According to r2SCAN+rVV10, a free-standing fluorite (Fm-3m) CeO2(100) slab with 6 cation layers (with 4 H2O taken up on each face per 29 Å² cell) (remark: not checked against measurements) has a mean bond length in cation layer 1 (counted from the surface, mean of both faces) of 2.356 Å, a mean bond length in cation layer 2 (counted from the surface, mean of both faces) of 2.347 Å and a mean bond length in cation layer 3 (counted from the surface, mean of both faces) of 2.350 Å. At the r2SCAN + defect scattering theory level, a Co atom occupying a Ru lattice site in cubic ruthenium aluminide (space group Pm-3m, no. 221) (remark: not checked against measurements; may not be converged with the cell's size; it's magnetic in only some functionals) shows a residual resistivity in the dilute limit of 0.880 μΩ cm per at.%.